Computed values

Y3Co2Zn4 (space group C2/m) by DFT (r2SCAN) → E_form -0.2 eV atom⁻¹